{"formula": "C2CuN2Se2", "sg": "C2/m", "case": "at 0.5 GPa", "xc": "SOGGA11", "remark": "doubtful", "net magnetization [Bohr magnetons per atom]": 0.00}
{"formula": "cesium hexafluororhenate(IV)", "sg": "P-3m1, No. 164", "xc": "OFR2", "net magnetization [Bohr magnetons per atom]": 0.33}
{"formula": "NiPtF₂", "sg": "R-3m, No. 166", "case": "+1.2% isotropic strain within the (0001) plane", "xc": "rev-vdW-DF2", "net magnetization [Bohr magnetons per atom]": 0.50}
{"formula": "Pd₃V", "sg": "P6₃/mmc, No. 194", "case": "+0.75% isotropic strain within the (0001) plane", "xc": "HSE06 hybrid DFT", "net magnetization [Bohr magnetons per atom]": 0.49}
{"formula": "InLi₂Gd₂", "sg": "P4/mbm, No. 127", "xc": "r2SCAN meta-GGA", "net magnetization [Bohr magnetons per atom]": 3.34}
{"formula": "MnO₄", "sg": "P2/m, No. 10", "case": "magnetic moments reversed on every other (010) plane", "xc": "rev-vdW-DF2", "net magnetization [Bohr magnetons per atom]": 0.00}
{"formula": "Fe3Co3Pd2", "sg": "Fmmm", "xc": "DFT (PBEsol)", "net magnetization [Bohr magnetons per atom]": 1.72}
{"formula": "ZnPt₅Fe₂", "sg": "I4/mmm, No. 139", "xc": "DFT-LDA", "net magnetization [Bohr magnetons per atom]": 0.77}